DFT results

[r²SCAN+rVV10] Mg2FeRh4Ge [P4/mmm], neutral Ge vacancy, 32-atom cell, from the pure elements: formation energy E_f = 4.20 eV
[r2SCAN] Ga3Ir2Ti3 [#189], neutral Ga antisite on the Ti site (GaTi), 24 atoms per supercell, pure elements as reference: formation energy E_f = 1.44 eV